DFT results

| formula | space group | system | method | remark | result |
|---|---|---|---|---|---|
| Ba$_{5}$Bi$_{2}$P | P$\bar{1}$ | C$_{\mathrm{P}}$ defect, sublattice concentration 1/4 | BEEF-vdW | doubtful: it includes the strain energy of another functional's geometry | energy of substitution 4.17 eV |
| HfAuCuIn | F$\bar{4}$3m | - | DFT (r2SCAN) | - | a 6.567 angstrom; ρ 12.99 g/cm3; average nearest-neighbor distance 2.844 angstrom; minimum nearest-neighbour distance 2.844 angstrom |
| Rb$_{2}$AcOsO$_{6}$ | Fm$\bar{3}$m | - | DFT (PBEsol) | without LO-TO splitting | highest optical phonon frequency at Γ 820 cm⁻¹ |
| Ba3Mg6CuAg2In3 | Fmm2 | - | PET-OMAD-S (machine-learned potential) | - | bulk modulus K 36 GPa |
| magnesium acetylide(1 1 0) | P4$_{2}$/mnm | 13.9 Å thick film | DFT (PBEsol) | - | theoretical E$_{g}$ (direct) 2.131 eV |
| LiMgLa$_{2}$Rh$_{2}$Si$_{4}$ | C222 | - | DFT (r2SCAN) | - | mean density of states in a window of roughly ±0.4 eV centred on E$_{F}$ 0.573 states/eV per atom; G$_{Hill}$ 55.10 GPa; Hill-averaged Young's modulus 140.8 GPa; energy of mixing ΔE$_{mix}$ (reference states: MgLaRhSi$_{2}$ and LiLaRhSi$_{2}$, both in space group I$\bar{4}$m2) 11.94 meV atom⁻¹; VRH Poisson's ratio 0.277; longitudinal sound speed in the polycrystalline material 5.621 km s⁻¹ |
| SrCaHgP$_{2}$ | Cmc2$_{1}$ | Hg$_{\mathrm{Ca}}^{0}$ defect, 30-site supercell | DFT (r2SCAN) | - | average displacement of first-nearest-neighbor atoms away from the defect site 0.021 angstrom; maximum change in position of a host atom 0.472 angstrom |
| Cs2ZrBr5I | I4mm | Rb substituting for Cs, 1 in 8 | DD-RSH-CAM | - | theoretical maximum gap around the Fermi energy 4.688 eV; theoretical E$_{gap}$ (HOMO-LUMO) 4.688 eV |
| Ge$_{4}$SiC | I$\bar{4}$m2 | - | HISS | - | mean density of states in a window of roughly ±0.4 eV centred on E$_{F}$ 0.009 states/eV per atom |
| MgZrSb | - | (100) film, around 11 Å in thickness, indices relative to the ordered structure's axes, outermost Mg exchanged for Zn | HSEsol | - | theoretical energy band gap 0.00 eV |
| MgCo | Fd$\bar{3}$m | Cu$_{\mathrm{Co}}$ defect (site 1 of 2), sublattice concentration 1/12 | DFT (r2SCAN) | doubtful: the cells may differ in a second way, such as a distortion that only some of them made, so their differences needn't come from the stated change | energy of substitution -0.04 eV |
| Hf2NiC | Cmcm | (110) surface, 9.8 Å film | WC | - | electron work function 2.89 eV |